{"formula": "Ta4V3", "sg": "P6/mmm", "xc": "r2SCAN-L", "calculated band gap [eV]": 0.0}
{"formula": "Ti4W5", "sg": "P-3m1", "case": "(10-10) biaxial strain, ε∥ = +2%, ε⊥ = 0", "xc": "HSE06", "calculated band gap [eV]": 0.0}
{"formula": "TiRhAgSn", "sg": "F-43m", "xc": "LAK", "remark": "doubtful: so small a gap may close between the k-points", "calculated band gap [eV]": 0.1}
{"formula": "CO2", "sg": "R-3c", "case": "at 1 GPa", "xc": "RS-DDH", "calculated band gap [eV]": 11.5}